{"compound": "wet-etch step in which aqueous OH⁻ breaks the Si-O bond of the SiO2 cluster model SiF3-OSi(OH)3", "system": "no additional explicit waters, 1 M etchant, associative pathway", "method": "r2SCAN-D4/SMD//B3LYP-D4", "remark": "this method missed its lab check; with so few waters the barrier may be far off", "activation free energy at 25 °C (largest rise from the reactants or any earlier minimum) [kJ mol⁻¹]": 82.5, "log10 of the per-bond transition state theory rate in s⁻¹ at 25 °C in 1 M etchant": -1.7}
{"compound": "interfacial Co at coincident Ir(111)/Ti(0001)", "system": "solute on the most compressed Ir site, 1 solute per 1.02 nm², 16:13 surface-cell match, 13.9° rotation, Ti strained 2.7% and 2.7%", "method": "r2SCAN meta-GGA", "remark": "not checked against measurements; an idealized interface, with no sites tried inside the Ti; the interface's composition is only metastable; a lower structure may exist", "segregation energy from substitutional solution in bulk iridium (negative when the solute is bound) [eV]": -0.13}
{"compound": "Li-Si co-doped h-BN-like AlN (4.17% Li, 8.33% Si of cation sites), constrained to be planar", "system": "fully relaxed, single Al42Si4Li2N48 SQS", "method": "DFT (PBEsol)", "remark": "not checked against measurements", "energy difference from the wurtzite phase, E − E_wurtzite [meV per formula unit]": 190.3}
{"compound": "amorphous In-Ga oxide (In:Ga = 1:2)", "system": "O atom (bonded to 2 In and 1 Ga at 1.84 to 2.30 Å), defect-free, quenched sample 4", "method": "HSE06 on r2SCAN geometries", "remark": "such values missed their lab check; a learned potential made the glass", "¹⁷O NMR quadrupolar coupling parameter C_Q [MHz]": -4.17}
{"compound": "breakup of surface-bound IrCl(CO)3 into adsorbed IrCl(CO)2 and CO fragments on the (111) face of iridium already carrying 5.8 CH3 per square nanometer", "system": "slab cell with a surface area of 1.03 nm²", "method": "rev-vdW-DF2", "remark": "this method missed its lab check on clean surfaces' barriers; the saddle has no imaginary mode on a rigid slab; the layer rearranges into a higher form than its reference, and a lower one may exist", "E_a,app (from the gas-phase reactant) [eV]": -1.96, "change in apparent activation energy relative to the clean surface, both measured from the gas phase [eV]": 1.35}
{"compound": "beta-Ga2O3", "system": "Hg substitutional on Ga, charge 0, spin 1/2, on the Ga site with 6 O at a mean 2.00 Å, about C1 symmetry, nucleus: Ga with 4 O at 1.83 to 1.85 Å, 3.32 Å from the atom with the most spin", "method": "r2SCAN on HSE06 geometries", "remark": "the isotropic part lacks core polarization; in a test radical the isotropic part was over 25% off the all-electron value", "A_iso(⁶⁹Ga) [MHz]": -28.3, "dipolar hyperfine coupling T(⁶⁹Ga) (A∥ = A_iso + 2T) [MHz]": 1.55}
{"compound": "initially bare amorphous HfO2 surface modified by 0.8 added HBr per nm²", "system": "recoil ejection of Br from the surface, single trajectory, topmost Br bonded to 1 surface Hf atom and given 5.534 eV of kinetic energy along the outward normal, 1.19 nm² supercell, T = 0 K", "method": "r2SCAN molecular dynamics", "remark": "the fragment may still share charge with the slab where its flight was stopped; a learned potential made the glass", "local magnetic moment in the atomic spheres of the Br at 14.8 fs [μ_B]": 0.00, "local magnetic moment in the atomic spheres of the Br at 29.8 fs [μ_B]": 0.00, "local magnetic moment in the atomic spheres of the Br at 47.8 fs [μ_B]": 0.00, "local magnetic moment in the atomic spheres of the Br at 65.8 fs [μ_B]": 0.00, "local magnetic moment in the atomic spheres of the Br at 86.8 fs [μ_B]": 0.00, "local magnetic moment in the atomic spheres of the Br at 110.8 fs [μ_B]": 0.15}
{"compound": "adlayer of acac on Al-terminated Ni2Al3(10-11)", "system": "1.93 nm² cell, acac: acetylacetonate", "method": "rev-vdW-DF2", "remark": "not checked against measurements", "Ē_f per adsorbate (θ = 0.5 nm⁻², zero of energy: CH4(g), H2O(g), H2(g)) [eV]": 2.09, "Ē_f per adsorbate (θ = 1.0 nm⁻², zero of energy: CH4(g), H2O(g), H2(g)) [eV]": 2.04, "Ē_f per adsorbate (θ = 1.6 nm⁻², zero of energy: CH4(g), H2O(g), H2(g)) [eV]": 2.05, "Ē_f per adsorbate (θ = 2.1 nm⁻², zero of energy: CH4(g), H2O(g), H2(g)) [eV]": 2.03, "Ē_f per adsorbate (θ = 2.6 nm⁻², zero of energy: CH4(g), H2O(g), H2(g)) [eV]": 2.29, "Ē_f per adsorbate (θ = 3.1 nm⁻², zero of energy: CH4(g), H2O(g), H2(g)) [eV]": 2.46}
{"compound": "interstitial-type O defect near the boundary of non-crystalline HfO2 on non-crystalline InGaZnO4", "system": "3.2 Å into the amorphous HfO2 from interface 2, bonded to 1 Hf + 1 O at charge +2, bonded to 1 Ga + 2 In + 1 Zn at charge -2", "method": "HSE06 hybrid DFT", "remark": "one site in one model; a metastable level; not converged with the cell's size; its depth differs with its charge; this method missed its lab check; includes rebonding", "configuration coordinate displacement ΔQ for the +2/+1 transition [amu^½ Å]": 14.9}
{"compound": "wurtzite ZnO with cerium substituted on 4.17% of cation sites and a compensating cation-vacancy concentration of 4.17% of cation sites", "system": "fully relaxed, single Zn44Ce2O48 SQS", "method": "DFT-LDA", "remark": "the same calculation in r2SCAN+rVV10 missed its lab check", "high-frequency dielectric constant perpendicular to the c axis": 4.95, "ε_∞ parallel to c": 5.11}
{"compound": "bare anatase TiO2(101)", "system": "reaction Ti(CH3COO)3* + CH3COOH(g) → Ti(CH3COO)4* + H* (on O) at a top Ti atom (originally bonded to 5 O), 1.55 nm² cell", "method": "ωB97M-V//r2SCAN+rVV10", "remark": "not checked against measurements; a state may be metastable; the last uptake includes an O atom's return to its site", "ΔE_uptake of the ligand [eV]": -1.28}
{"compound": "SiO2(101) (α-cristobalite, 4.9 single silanols/nm²)", "system": "band of the Si-O stretch of O bonded to Hf and Si (mixed with the Hf-O stretch of O bonded to Hf and Si; one mode per cell) at the reacting site after the step O-Hf(C5H5)2Cl* + H2O → O-Hf(C5H5)2(OH)* + HCl (earlier: HfCp2Cl2 binds at O-H and loses Cl as HCl), 1.6 nm² per periodic cell", "method": "r2SCAN+rVV10", "remark": "not checked against measurements; the product may have lower forms", "IR intensity per cell with the field normal to the surface [km/mol]": 340}
{"compound": "AlRu", "space_group": "Pm-3m, No. 221", "system": "Cr diffusion by exchange with a vacancy, substitutional on the Al site, paired with V_Al", "method": "RPBE on r2SCAN geometries", "remark": "not checked against measurements; the vacancy wasn't relaxed in its final electronic state; in the lowest pair an atom of Ru has filled the Al vacancy and left its own site empty", "vacancy–solute binding energy, positive for attraction [eV]": 0.01}
{"compound": "amorphous In-Zn oxide (In:Zn = 1:2)", "system": "Zn atom (bonded to 5 O; 3.18 Å from the defect) at an O vacancy holding two H (charge +2; as one H on metal and a hydroxyl; the missing O was bonded to 2 In and 2 Zn; nearest metals Zn at 1.9 Å, In at 2.4 Å, Zn at 2.7 Å, In at 2.7 Å and Zn at 3.1 Å)", "method": "HSE06 on r2SCAN geometries", "remark": "such values missed their lab check; a learned potential made the glass", "C_Q (e²qQ/h) of ⁶⁷Zn [MHz]": -21.5}
{"compound": "adsorbed Ni monomer at a type-B step (triangular microfacet) on Hf(0001)", "method": "transition-state theory on r2SCAN+rVV10 with PBEsol's prefactor", "remark": "this method missed its lab check on barriers; the slab's magnetism may be an artefact; the prefactor is assumed, and may be tenfold off", "rate constant k(25 °C) per path for descent of the step by the exchange mechanism [s⁻¹]": 550, "rate constant k(100 °C) per path for descent of the step by the exchange mechanism [s⁻¹]": 49000, "rate constant k(250 °C) per path for descent of the step by the exchange mechanism [s⁻¹]": 8.2e+06, "rate constant k(400 °C) per path for descent of the step by the exchange mechanism [s⁻¹]": 1.4e+08}
{"compound": "gas-phase dissociative ionization e⁻ + LaH(iPr)2 → LaH(iPr)⁺ + iPr + 2 e⁻", "method": "CCSD(T)//ωB97X-D3(BJ)", "remark": "not checked against measurements", "thermochemical threshold E_th(0 K) [eV]": 7.50}